At the rev-vdW-DF2 level, an ordered monolayer of the phosphonic acid C8H19O3P (R-PO(OH)2 → RPO3H* + ½ H2, R = octyl) on pristine Pd(111) (molecules packed at 3.81 per nm², 1 to a cell) (remark: not checked against measurements; r2SCAN+rVV10's magnetism here may be an artefact; without spin, though the layer may be magnetic) shows a reaction energy per molecule relative to the uncoated surface and gas-phase molecules (negative = favorable) of -1.63 eV and a grafting energy per unit area from the vapour onto the ungrafted surface (negative = favourable) of -6.2 eV/nm².
At the rev-vdW-DF2 level, an ordered monolayer of the sulfonic acid C18H38O3S (R-SO3H → RSO3* + ½ H2, R = octadecyl) on bare Ag(111) (3.97 molecules per nm², 2 per cell) (remark: not checked against measurements) shows a reaction energy per molecule relative to the uncoated surface and gas-phase molecules (negative = favorable) of -2.17 eV, a grafting energy per unit area from the vapour onto the ungrafted surface (negative = favourable) of -8.6 eV/nm² and a bare-surface work function Φ_0 of 4.80 eV.
At the optB88-vdW on rev-vdW-DF2 geometries level, an ordered monolayer of the aminosilane C10H17NSi (O-H* + R-SiMe2(NMe2) → O-SiMe2R* + HNMe2, R = phenyl) on hydroxylated wurtzite ZnO(0001), with 5.6 bridging OH per nm² (molecules packed at 2.22 per nm², 2 to a cell) (remark: not checked against measurements; the polar slab has an unscreened field) shows a reaction energy per molecule relative to the uncoated surface and gas-phase molecules (negative = favorable) of -1.38 eV.
According to BEEF-vdW on rev-vdW-DF2 geometries, an ordered monolayer of the phosphonic acid C18H39O3P (R-PO(OH)2 → RPO3H* + H*, R = octadecyl, H* on a surface anion) on clean GaN(10-10) surface (molecules packed at 4.06 per nm², 2 to a cell) (remark: not checked against measurements; protons moved, so the layer isn't quite the equation's product) has a reaction energy per molecule relative to the uncoated surface and gas-phase molecules (negative = favorable) of -4.94 eV.
At the optB88-vdW on rev-vdW-DF2 geometries level, an ordered monolayer of the carboxylic acid C11H5F17O2 (R-COOH → RCOO* + ½ H2, R = 1H,1H,2H,2H-perfluorodecyl) on bare Pt(111) (3.75 molecules per nm², 1 per cell) (remark: not checked against measurements) shows a reaction energy per molecule relative to the uncoated surface and gas-phase molecules (negative = favorable) of -1.44 eV.
At the r2SCAN+rVV10 on rev-vdW-DF2 geometries level, an ordered monolayer of the sulfonic acid C10H5F17O3S (R-SO3H → RSO3* + H*, R = 1H,1H,2H,2H-perfluorodecyl, H* on a surface anion) on bare monoclinic HfO2(001) substrate (molecules packed at 3.79 per nm², 1 to a cell) (remark: not checked against measurements; the surface may rebuild to a lower form) shows a reaction energy per molecule relative to the uncoated surface and gas-phase molecules (negative = favorable) of -4.10 eV.
According to rev-vdW-DF2, an ordered monolayer of the carboxylic acid C11H5F17O2 (R-COOH → RCOO* + ½ H2, R = 1H,1H,2H,2H-perfluorodecyl) on pristine Ir(111) (molecules packed at 2.24 per nm², 1 to a cell) (remark: not checked against measurements; a thicker slab probably binds a little more strongly) has a reaction energy per molecule relative to the uncoated surface and gas-phase molecules (negative = favorable) of -1.27 eV and a grafting energy per unit area from the vapour onto the ungrafted surface (negative = favourable) of -2.9 eV/nm².
According to rev-vdW-DF2, an ordered monolayer of the alcohol C12H26O (R-OH → RO* + H*, R = dodecyl, H* on a surface anion) on bare β-Ga2O3(010) (2.91 molecules per nm², 2 per cell) (remark: not checked against measurements; the uncoated surface has a lower, rebuilt form) has a reaction energy per molecule relative to the uncoated surface and gas-phase molecules (negative = favorable) of -2.87 eV and a grafting energy per unit area from the vapour onto the ungrafted surface (negative = favourable) of -8.4 eV/nm².
According to rev-vdW-DF2, an ordered monolayer of the carboxylic acid C8H8O2 (R-COOH → RCOO* + ½ H2, R = benzyl) on pristine Co(0001) (molecules packed at 4.76 per nm², 2 to a cell) (remark: not checked against measurements) has a reaction energy per molecule relative to the uncoated surface and gas-phase molecules (negative = favorable) of -1.40 eV, a grafting energy per unit area from the vapour onto the ungrafted surface (negative = favourable) of -6.6 eV/nm² and a bare-surface work function Φ_0 of 5.23 eV.
At the BEEF-vdW on rev-vdW-DF2 geometries level, an ordered monolayer of the alkyne C20H38 (R-C≡CH → RCC* + ½ H2, R = octadecyl) on clean TiN(100) surface (molecules packed at 3.2 per nm², 2 to a cell) (remark: not checked against measurements) shows a reaction energy per molecule relative to the uncoated surface and gas-phase molecules (negative = favorable) of -1.33 eV and a bare-surface work function Φ_0 of 3.14 eV.
According to rev-vdW-DF2, an ordered monolayer of the sulfonic acid C8H18O3S (R-SO3H → RSO3* + ½ H2, R = octyl) on pristine Ta(110) (molecules packed at 3.72 per nm², 2 to a cell) (remark: not checked against measurements) has a reaction energy per molecule relative to the uncoated surface and gas-phase molecules (negative = favorable) of -3.06 eV, a grafting energy per unit area from the vapour onto the ungrafted surface (negative = favourable) of -11.4 eV/nm² and a bare-surface work function Φ_0 of 5.06 eV.
At the BEEF-vdW on rev-vdW-DF2 geometries level, an ordered monolayer of the thiol C6H6S (R-SH → RS* + ½ H2, R = phenyl) on clean NiAl(110) surface (molecules packed at 4.33 per nm², 2 to a cell) (remark: not checked against measurements) shows a reaction energy per molecule relative to the uncoated surface and gas-phase molecules (negative = favorable) of -1.02 eV and a bare-surface work function Φ_0 of 4.89 eV.
According to optB88-vdW on rev-vdW-DF2 geometries, an ordered monolayer of the phosphonic acid C2H7O3P (R-PO(OH)2 → RPO3H* + H*, R = ethyl, H* on a surface anion) on clean AlN(10-10) surface (molecules packed at 3.24 per nm², 1 to a cell) (remark: not checked against measurements; protons moved, so the layer isn't quite the equation's product) has a reaction energy per molecule relative to the uncoated surface and gas-phase molecules (negative = favorable) of -6.95 eV.
At the BEEF-vdW on rev-vdW-DF2 geometries level, an ordered monolayer of the phosphonic acid C10H6F17O3P (R-PO(OH)2 → RPO3H* + H*, R = 1H,1H,2H,2H-perfluorodecyl, H* on a surface anion) on clean MgO(100) surface (molecules packed at 3.25 per nm², 2 to a cell) (remark: not checked against measurements) shows a reaction energy per molecule relative to the uncoated surface and gas-phase molecules (negative = favorable) of -2.81 eV.
At the rev-vdW-DF2 level, an ordered monolayer of the phosphonic acid C4H11O3P (R-PO(OH)2 → RPO3H* + ½ H2, R = butyl) on pristine Nb(110) (molecules packed at 4.34 per nm², 1 to a cell) (remark: not checked against measurements) shows a reaction energy per molecule relative to the uncoated surface and gas-phase molecules (negative = favorable) of -3.34 eV, a grafting energy per unit area from the vapour onto the ungrafted surface (negative = favourable) of -14.5 eV/nm² and a bare-surface work function Φ_0 of 4.68 eV.
At the r2SCAN+rVV10 on rev-vdW-DF2 geometries level, an ordered monolayer of the alcohol C10H5F17O (R-OH → RO* + ½ H2, R = 1H,1H,2H,2H-perfluorodecyl) on pristine W(110) (molecules packed at 2.83 per nm², 1 to a cell) (remark: not checked against measurements) shows a reaction energy per molecule relative to the uncoated surface and gas-phase molecules (negative = favorable) of -2.51 eV and a bare-surface work function Φ_0 of 5.03 eV.
At the r2SCAN+rVV10 on rev-vdW-DF2 geometries level, an ordered monolayer of the phosphonic acid C12H27O3P (R-PO(OH)2 → RPO3* + H2, R = dodecyl) on pristine Cu(111) (molecules packed at 5.21 per nm², 2 to a cell) (remark: not checked against measurements; the molecules pull a cation off the surface, and may etch it) shows a reaction energy per molecule relative to the uncoated surface and gas-phase molecules (negative = favorable) of -1.73 eV.
At the optB88-vdW on rev-vdW-DF2 geometries level, an ordered monolayer of the thiol C11H25NS (R-SH → RS* + ½ H2, R = 11-aminoundecyl) on pristine Al(111) (molecules packed at 3.63 per nm², 1 to a cell) (remark: not checked against measurements; a thicker slab binds a little more weakly) shows a reaction energy per molecule relative to the uncoated surface and gas-phase molecules (negative = favorable) of -2.61 eV.
At the BEEF-vdW on rev-vdW-DF2 geometries level, an ordered monolayer of the carboxylic acid C7HF5O2 (R-COOH → RCOO* + ½ H2, R = pentafluorophenyl) on pristine Rh(111) (molecules packed at 2.68 per nm², 1 to a cell) (remark: not checked against measurements) shows a reaction energy per molecule relative to the uncoated surface and gas-phase molecules (negative = favorable) of -0.93 eV and a bare-surface work function Φ_0 of 5.35 eV.